Calculated properties

crystal; symmetry; case; theory; remark; result
Zn₃Ta₂O₈; #15; Pd on the Ta site, 1/4 substitution; DFT (PBEsol); -; "net spin magnetisation per cell 1 Bohr magnetons; max. atomic spin moment ms 0.271 Bohr magnetons"
β-InSe; -; Nb on the In site, 1/16 substitution; r²SCAN+rVV10; -; "net spin magnetisation per cell 2 Bohr magnetons; max. atomic spin moment ms 1.291 Bohr magnetons"
In5Ga3As8; Pm; Sn substituting for As (site 4 of 8), 1 in 16; TM; doubtful: the moment doesn't fit the electron count, so bands are partly filled on this k-mesh; "net spin magnetisation per cell 0.630 Bohr magnetons; max. atomic spin moment ms 0.145 Bohr magnetons"
Ca₅P₃H; #193; neutral interstitial Ca, periodic cell with 36 atoms; r²SCAN+rVV10; doubtful: the moment doesn't fit the electron count, so bands are partly filled on this k-mesh; "net spin magnetisation per cell 1.114 Bohr magnetons; max. atomic spin moment ms 0.087 Bohr magnetons"
MgPt₂Ni; #123; neutral Ni vacancy, periodic cell with 32 atoms; r2SCAN meta-GGA; doubtful; net spin magnetisation per cell 8.084 Bohr magnetons
scheelite-type SrMoO4; I41/a; Gd substituting for Sr, 1 in 4; DFT (PBEsol); doubtful; "net spin magnetisation per cell 6.776 Bohr magnetons; max. atomic spin moment ms 6.819 Bohr magnetons"
AcScO₃; #74; Sr on the Ac site, 1/8 substitution; r²SCAN+D3(BJ)-ATM; doubtful: the moment doesn't fit the electron count, so bands are partly filled on this k-mesh; "net spin magnetisation per cell 0.839 Bohr magnetons; max. atomic spin moment ms 0.063 Bohr magnetons"
L12 FePd₃; -; Pb on the Fe site, 1/8 substitution; HSE06 hybrid DFT; doubtful; net spin magnetisation per cell 32.4 Bohr magnetons
MgSe; P42/mnm; Bi substituting for Se, 1 in 16; r2SCAN meta-GGA; -; "net spin magnetisation per cell 1 Bohr magnetons; max. atomic spin moment ms 0.337 Bohr magnetons"
cubic Laves phase GdNi₂; -; neutral O interstitial defect, periodic cell with 24 atoms; DFT (PBEsol); doubtful; net spin magnetisation per cell 56.3 Bohr magnetons
ordered Cs₁.₅Rb₀.₅KSb; #156; Ca on the K site (site 1 of 2), 1/8 substitution; r²SCAN+D4; doubtful: the moment doesn't fit the electron count, so bands are partly filled on this k-mesh; "net spin magnetisation per cell 0.750 Bohr magnetons; max. atomic spin moment ms 0.098 Bohr magnetons"
LiNb₃O₈; #8; Pb on the Li site, 1/4 substitution; DFT (PBEsol); doubtful: the moment doesn't fit the electron count, so bands are partly filled on this k-mesh; "net spin magnetisation per cell 0.603 Bohr magnetons; max. atomic spin moment ms 0.081 Bohr magnetons"
ordered Mg₀.₅Zn₀.₅S₀.₅Se₀.₅; #8; Cu on the Zn site (next to 1 S and 3 Se), 1/8 substitution; DD-r²SCANH; -; "net spin magnetisation per cell 1 Bohr magnetons; max. atomic spin moment ms 0.337 Bohr magnetons"
GaAl₆P₂As₅; #160; Sn on the Al site (site 6 of 6), 1/18 substitution; r²SCAN+D3(BJ)-ATM; doubtful; "net spin magnetisation per cell 0.250 Bohr magnetons; max. atomic spin moment ms 0.042 Bohr magnetons"
CaZrSi2O7; C2; B substituting for Si, 1 in 6; DFT (PBEsol); -; "net spin magnetisation per cell 1 Bohr magnetons; max. atomic spin moment ms 0.380 Bohr magnetons"
RhCo₂Ni₃Al₆; #99; Ga on the Al site (site 4 of 6), 1/24 substitution; r2SCAN meta-GGA; doubtful; net spin magnetisation per cell 4.699 Bohr magnetons
calcium titanate-type MgAl₂O₄; -; P on the Mg site, 1/10 substitution; r²SCAN+D3(BJ)-ATM; -; "net spin magnetisation per cell 1 Bohr magnetons; max. atomic spin moment ms 0.268 Bohr magnetons"
cinnabar-type HgSe; P3221; Re substituting for Hg, 1 in 12; r2SCAN meta-GGA; doubtful: the moment doesn't fit the electron count, so bands are partly filled on this k-mesh; "net spin magnetisation per cell 1.109 Bohr magnetons; max. atomic spin moment ms 0.879 Bohr magnetons"
Ga₆N₂P₃As; #156; Se on the As site, 1/4 substitution; r²SCAN+rVV10; doubtful: the moment doesn't fit the electron count, so bands are partly filled on this k-mesh; "net spin magnetisation per cell 0.541 Bohr magnetons; max. atomic spin moment ms 0.032 Bohr magnetons"
rock-salt ScSe; -; Ti on the Sc site, 1/16 substitution; HSE06 hybrid DFT; doubtful; "net spin magnetisation per cell 0.360 Bohr magnetons; max. atomic spin moment ms 1.595 Bohr magnetons"
Rb₂CrF₅; #123; Se on the F site (2-fold site), 1/20 substitution; r²SCAN+rVV10; -; "net spin magnetisation per cell 0.992 Bohr magnetons; max. atomic spin moment ms 2.508 Bohr magnetons"
TaMnPt₂; #123; Hf on the Ta site, 1/8 substitution; DFT (PBEsol); -; "net spin magnetisation per cell 16.25 Bohr magnetons; max. atomic spin moment ms 2.461 Bohr magnetons"
tetragonal rutile SnO₂; -; Na on the Sn site, 25% Na substitution; TASK; -; "net spin magnetisation per cell 3 Bohr magnetons; max. atomic spin moment ms 0.740 Bohr magnetons"
Cs₂LiAlCl₆; #225; Si on the Al site, 1/4 substitution; r2SCAN meta-GGA; -; "net spin magnetisation per cell 0.998 Bohr magnetons; max. atomic spin moment ms 0.319 Bohr magnetons"